Computed values

| Formula | Space group | System | Functional | Remark | Result |
|---|---|---|---|---|---|
| La6Sn2NO | Fm-3m | Ga substituting for Sn, 1 in 8 | hybrid DFT (HSE06) | - | density of states within about 0.4 eV of the Fermi energy 0.562 states/eV per atom |
| ordered Si1.5Ge0.5C | P-4m2 | neutral point defect V_{Ge}, simulation box of 48 atoms | r2SCAN+D3(BJ)+SOC | doubtful | density of states within about 0.4 eV of the Fermi energy 0.154 states/eV per atom |
| ScZn2Ge | P4/mmm | neutral point defect V_{Ge}, simulation box of 32 atoms | DFT (LDA) | - | density of states within about 0.4 eV of the Fermi energy 0.400 states/eV per atom |
| Cr8B3C | C2 | - | DFT (PBEsol) | - | density of states within about 0.4 eV of the Fermi energy 0.800 states/eV per atom; mixing enthalpy with respect to Fddd Cr2B and Fddd Cr2C -11.67 meV/atom |
| Co7Ge2Si2 | P3m1 | - | hybrid DFT (HSE06) | - | density of states within about 0.4 eV of the Fermi energy 0.263 states/eV per atom; electron spin polarization in an energy window around EF -28.79 %; maximum spin magnetic moment on a single atom 1.972 μ_B |
| SrGa6 | P4/mmm | - | DFT (PBEsol) | - | density of states within about 0.4 eV of the Fermi energy 0.300 states/eV per atom |
| Y2Ni4GeAs3 | P-4m2 | point defect Co_{As} (5-fold site), 16.7% Co doping | MS-PBEl | - | density of states within about 0.4 eV of the Fermi energy 0.543 states/eV per atom; electron spin polarization in an energy window around EF -6.64 %; total magnetization of the cell 2.711 μ_B; maximum spin magnetic moment on a single atom 1.935 μ_B |
| YIrZn | P31m | point defect Cd_{Zn}, 1 out of 9 | DFT (r2SCAN) | - | density of states within about 0.4 eV of the Fermi energy 0.442 states/eV per atom |
| Zr2PS2 | R-3m | Cl substituting for S, 1 in 14 | HISS | - | density of states within about 0.4 eV of the Fermi energy 0.270 states/eV per atom |
| Al3C | R-3m | point defect Si_{Al} (12-fold site), 1 out of 21 | DFT (PBEsol) | - | density of states within about 0.4 eV of the Fermi energy 0.229 states/eV per atom |
| LaYPd2 | P4/mmm | neutral point defect H_{i}, simulation box of 32 atoms | r2SCAN+rVV10 | - | density of states within about 0.4 eV of the Fermi energy 0.707 states/eV per atom |
| FeCu3O6 | Cmmm | point defect N_{O} (4-fold site), 1 out of 18 | vdW-DF-cx | not the ground state | density of states within about 0.4 eV of the Fermi energy 0.608 states/eV per atom; electron spin polarization in an energy window around EF 3.95 %; total magnetization of the cell 7.845 μ_B; maximum spin magnetic moment on a single atom 2.941 μ_B |